Calculated properties

trigonal ordered In0.5Ga0.5Se0.5Te0.5 in No. 156 was studied in r2SCAN+D3(BJ) (remark: doubtful: it includes the strain energy of another functional's geometry), where its formation energy equals -0.53 eV/atom. A (010)-oriented surface of monoclinic Ga5AlAs6 in No. 8 (18.3 Å slab) was studied in GGA-PBE, where its mean distance to the nearest neighbour equals 2.483 Å, its distance between the film's outermost nuclei equals 16.78 Å and its shortest distance between two atoms equals 2.463 Å. trigonal MgCd5O6 in No. 156 was studied in r²SCAN (remark: doubtful: it includes the strain energy of another functional's geometry), where its formation energy equals -1.42 eV/atom. A freestanding sheet of rhombohedral CdP2SnS6 in No. 148 (number of layers: 2) was studied in PBE+D2, where its ionization potential equals 5.62 eV.